Computed values

At the HISS level, a Si vacancy near the interface of HfO2/SiO2 on Si (110) (in Si, d = 2.8 Å from interface 1 (top Si(110) face/SiO2), site CN = 4 (Si)) (remark: one site in one model; one charge is only metastable; the same calculation in HSE06 missed its lab check) shows a thermodynamic transition level ε(0/-1) relative to the Si valence band maximum of 1.74 eV, a thermodynamic transition level ε(0/-2) relative to the Si valence band maximum of 1.66 eV and a thermodynamic transition level ε(-1/-2) relative to the Si valence band maximum of 1.58 eV.
According to r2SCAN meta-GGA, a Si vacancy containing 2 H atoms close to the interface between Si3N4 and the underlying Si(001) (1.2 Å deep in Si, measured from interface 1) (remark: one site in one model; one charge is only metastable; includes a wider rearrangement of the stack; the same calculation in HSE06 missed its lab check) has a thermodynamic transition level ε(+2/+1) relative to the Si valence band maximum of -0.85 eV, a thermodynamic transition level ε(+2/0) relative to the Si valence band maximum of -1.02 eV, a thermodynamic transition level ε(+1/0) relative to the Si valence band maximum of -1.20 eV, a thermodynamic transition level ε(0/-1) relative to the Si valence band maximum of 1.75 eV and a thermodynamic transition level ε(0/-2) relative to the Si valence band maximum of 1.49 eV.
According to HSE06 hybrid DFT, interstitial Si near the interface of Si4O5N2 on Si(001) (4.4 Å into the amorphous Si4O5N2 from interface 1, bonded to 1 N + 1 O at charge +2, bonded to 1 H + 1 N + 1 O + 1 Si at charge 0) (remark: one site in one model; one charge is only metastable; this method missed its lab check) has a thermodynamic transition level ε(+2/+1) relative to the Si valence band maximum of -0.45 eV, a trap depth below the Si conduction band, +2/+1 transition of 1.58 eV, a +2/+1 trap level above the valence band edge of amorphous Si4O5N2 of 1.91 eV and an Ec − E(+2/+1), amorphous Si4O5N2 of 4.10 eV.
According to HISS, H interstitial close to the Si(001)/Al2O3 interface (3.7 Å from interface 1 into the Si, upper Si(001)–Al2O3 interface, q = +1: bonded to 2 Si, q = -1: bonded to 1 Si) (remark: one site in one model; its depth differs with its charge; the same calculation in HSE06 missed its lab check) has a thermodynamic transition level ε(+1/0) relative to the Si valence band maximum of 1.00 eV.